DFT results

rhombohedral NiPtSi2Ti2 in R3m, neutral antisite Pt on the Ti sublattice (10-fold site), 24-atom supercell, referenced to the pure elements | WC (remark: doubtful: it includes the strain energy of another functional's geometry) | formation energy: 3.53 eV
monoclinic BiO3Sc(001) surface in P21/c, t_film = 3.8 Å | r²SCAN | ionization energy: 6.20 eV
tetragonal MgScY2(110) surface in P4mm, t_film = 12.4 Å | r²SCAN | density of states within about 0.2 eV of the Fermi level: 1.564 states/eV per atom
hexagonal B2Bi2Rh6Sn3 in P-62m, neutral Bi vacancy defect, 26-atom supercell, referenced to the pure elements | r2SCAN+SOC | formation energy: 1.62 eV
trigonal AlAs3Ga5N3 in P31m | r²SCAN | lattice constant a: 6.176 Å | lattice constant c: 5.995 Å | density: 5.386 g/cm³ | mean distance to the nearest neighbour: 2.090 Å | shortest distance between two atoms: 1.955 Å
orthorhombic MoSe3TaTe in Pmm2, substitutional Fe on the Mo site (next to 4 Se and 2 Te), x_Fe = 12.5% | r2SCAN+rVV10 (remark: doubtful: the cells may be in different spin or electronic states, so their differences needn't come from the stated change) | density of states within about 0.4 eV of the Fermi level: 0.402 states/eV per atom
tetragonal Fe6GaSi in P4/mmm | GGA-PBEsol | formation energy: -0.25 eV/atom
tetragonal Cu5Ga2Mg in P4/mmm, neutral interstitial O, 32-atom supercell, referenced to the pure elements | LDA (remark: doubtful: it includes the strain energy of another functional's geometry) | formation energy: -2.41 eV
orthorhombic PtSiZr in Pnma, substitutional In on the Si site, on 1 of 8 sublattice sites | r²SCAN | substitution energy: 2.08 eV
Heusler Au2InPr | LDA | density of states within about 0.2 eV of the Fermi level: 3.292 states/eV per atom | mean Fermi velocity: 1.103 10⁵ m/s | spin polarisation near the Fermi level: 83.82 % | largest spin moment on one atom: 1.984 μB
Nb, thin (111)-oriented layer, slab thickness of about 11 Å | GGA-PBEsol | lattice constant a: 5.372 Å | mean distance to the nearest neighbour: 2.756 Å | height between the outermost atoms: 8.604 Å
monoclinic GaIn3S3Se in Pm | HSE | calculated widest gap near the Fermi level: 2.256 eV | calculated gap between filled and empty levels: 2.256 eV
Ba3ZrRu2O9 in P63/mmc, Mn substituting for Ru, 1 in 4 | PBEsol+DMFT | largest lasting moment of a d shell in the paramagnet: 2.935 μB | largest instantaneous moment of a d shell: 3.146 μB
monoclinic AlAuS2(110) surface in P2/c, t_film = 9.4 Å | HISS | ionization energy: 6.71 eV
trigonal Al2AsBP2 in P3m1 | LDA (remark: doubtful) | mean electronic relative permittivity: 9.751 | long-wavelength refractive index (mean over directions): 3.123
H2INa3, thin (100)-oriented layer, approximately 9 Å thick, indexed in the ordered unit cell, with Rb on the outermost Na sites | GGA-PBEsol | electron affinity: 0.73 eV
monoclinic Fe2NiPd3(100) surface in C2/m, t_film = 15.8 Å | BEEF-vdW | net magnetic moment: 1.31 μB/atom
cubic Ga12Mg in Im-3 | r²SCAN | volume: 18.1 Å³/atom
monoclinic Mg6NO14W3 in Cm, intermediate pair | HSE (remark: doubtful: two programs disagree under PBEsol) | interaction energy of the pair (negative for attraction): -1.137 eV
tetragonal AlBeGaSe4 in I-4, neutral Al vacancy defect, periodic cell with 56 atoms | WC | net spin moment of the cell: 2.99 μB | largest spin moment on one atom: 0.236 μB
hexagonal Ge2Ni3Ti in P63/mmc | r²SCAN | lattice constant a: 4.004 Å | lattice constant c: 10.86 Å
Ba2ZnN2 in I4/mmm, neutral Ba interstitial, 25-atom cell | PBE0 | calculated widest gap near the Fermi level: 1.098 eV | calculated gap between filled and empty levels: 0.000 eV
monoclinic Mg2O7V2 in C2/m, substitutional F on the O site (4-fold site), on 1 of 21 sublattice sites | LDA | net spin moment of the cell: 1 μB | largest spin moment on one atom: 0.874 μB
tetragonal HgMgPb2Se4 in I-42m | GGA-PBEsol | formation energy: -0.45 eV/atom
tetragonal Cd2La2O2PSb in P4mm, substitutional S on the O site, on 1 of 8 sublattice sites | GGA-PBEsol | substitution energy: 3.59 eV
orthorhombic La3Pd in Cmcm | HSE | density of states within about 0.4 eV of the Fermi level: 1.091 states/eV per atom
tetragonal Al4Co2PtRu in I4/mmm | PET-OMat-S (machine-learned potential) | elastic Debye temperature: 460.7 K
rhombohedral C5MoSi2Ti2 in R3m | GGA-PBEsol | density of states within about 0.4 eV of the Fermi level: 0.348 states/eV per atom
tetragonal GeMnSc in P4/nmm | r²SCAN | density of states within about 0.2 eV of the Fermi level: 0.490 states/eV per atom | spin polarisation near the Fermi level: -52.35 % | largest spin moment on one atom: 3.890 μB
rhombohedral CdO3Sn in R32, substitutional Ag on the Cd site, on 1 of 6 sublattice sites | r²SCAN | lattice constant a: 5.581 Å | lattice constant c: 14.44 Å | mean distance from the doped site to its 6 nearest neighbours: 2.344 Å | change in volume per atom: -0.116 %
orthorhombic CHfN4Zr4(010) surface in Imm2, t_film = 6.8 Å | r²SCAN | surface energy: 1.59 J/m2
cubic MgRh2 in Fd-3m, substitutional Ba on the Mg site, on 1 of 8 sublattice sites | LDA+SOC | density of states within about 0.4 eV of the Fermi level: 0.996 states/eV per atom